Computed values

- amorphous-phase InGaZnO4, O atom (bonded to 2 In, 1 Ga and 1 Zn at 1.87 to 2.37 Å), defect-free, melt-quenched sample 4: DFT-r2SCAN (remark: such values missed their lab check; a learned potential made the glass) quadrupole coupling C_Q of ¹⁷O 2.51 MHz, field-gradient asymmetry η 0.74